Computed values

Calculations on the (100) surface of Hg3SeTe2 (I-4m2) (4.5 Å film) with PBEsol yield a mean nearest-neighbour distance of 2.673 angstrom, a film thickness t from the outermost nuclear positions of 3.127 angstrom and a closest atom–atom distance of 2.579 angstrom.

Calculations on a neutral Y vacancy (V_Y) (site 1 of 4) in Al1 N8 Sc1 Y6 (P2/m) (32-atom cell) with DSH yield a calculated largest gap near EF of 0.571 eV, a calculated occupied-unoccupied gap of 0.000 eV and a largest single-site spin moment (m_max) of 0.557 μ_B.

Calculations on the (1 1 1) surface plane of K2NiF6 (potassium hexafluoronickelate(IV)) (Fm-3m) (14.0 Å film) with PET-OMAD-S (machine-learned potential) yield a surface energy of 0.11 J/m2.

Calculations on Ag4 In1 Sc5 (P4/mmm) with PBEsol yield a mean density of states in a window of roughly ±0.2 eV centred on EF of 0.851 states/eV per atom.